PBEsol run on MoCaBa2O6(010) surface (C2/m, No. 12), d_slab = 11.7 Å finished: EA = 2.92 eV
r2SCAN run on NaGeP(11-20) surface (P6_3mc, No. 186), d_slab = 10.9 Å finished: EA = 3.14 eV